Calculations on ZnSc2C (space group #194) with r2SCAN meta-GGA yield an average volume of scandium atoms by Bader partitioning of 11.1 Å³, an average volume of zinc atoms by Bader partitioning of 27.8 Å³ and an average volume of carbon atoms by Bader partitioning of 17.9 Å³. Calculations on rock-salt LaSe with r²SCAN+rVV10 yield an average volume of lanthanum atoms by Bader partitioning of 23.5 Å³ and an average volume of selenium atoms by Bader partitioning of 32.7 Å³. Calculations on IrCoY4 (space group #15) with r2SCAN meta-GGA yield an average volume of yttrium atoms by Bader partitioning of 19.9 Å³, an average volume of cobalt atoms by Bader partitioning of 28.7 Å³ and an average volume of iridium atoms by Bader partitioning of 40.9 Å³. Calculations on Zn3Au2Ca (space group #12) with r2SCAN meta-GGA yield an average volume of calcium atoms by Bader partitioning of 14.9 Å³, an average volume of gold atoms by Bader partitioning of 28.3 Å³ and an average volume of zinc atoms by Bader partitioning of 15.2 Å³. With r2SCAN meta-GGA, we obtain for IrMgNaH4 (space group #11) an average volume of sodium atoms by Bader partitioning of 9.4 Å³, an average volume of magnesium atoms by Bader partitioning of 5.8 Å³, an average volume of iridium atoms by Bader partitioning of 23.6 Å³ and an average volume of hydrogen atoms by Bader partitioning of 9.6 Å³. Calculations on Tm2Mn12P7 (space group P-6) with r2SCAN meta-GGA yield an average volume of thulium atoms by Bader partitioning of 14.1 Å³, an average volume of manganese atoms by Bader partitioning of 11.3 Å³ and an average volume of phosphorus atoms by Bader partitioning of 18.1 Å³. With r2SCAN meta-GGA, we obtain for Al7ZnLa2 (space group #99) an average volume of lanthanum atoms by Bader partitioning of 23.7 Å³, an average volume of zinc atoms by Bader partitioning of 24.8 Å³ and an average volume of aluminum atoms by Bader partitioning of 19.2 Å³. Calculations on C7H9CuMo3N5O10 (space group #11) with r²SCAN+rVV10 yield an average volume of copper atoms by Bader partitioning of 9.3 Å³, an average volume of molybdenum atoms by Bader partitioning of 9.1 Å³, an average volume of carbon atoms by Bader partitioning of 9.5 Å³, an average volume of oxygen atoms by Bader partitioning of 15.2 Å³, an average volume of nitrogen atoms by Bader partitioning of 12.3 Å³ and an average volume of hydrogen atoms by Bader partitioning of 5.8 Å³.